DFT results

DFT (PBEsol) gives Ga3BP4 in R3m an elastic constant C13 of 47.01 GPa, an elastic constant C33 of 220.5 GPa, an elastic constant C44 of 55.01 GPa, a Poisson's ratio (Hill average) of 0.241, a Vickers hardness (empirical estimate) of 9.086 GPa and a longitudinal speed of sound in a polycrystal of 6.651 km/s.